Computed values

- Ge₃C₅ (No. 215): GFN1-xTB (tight binding) incompressibility 215 GPa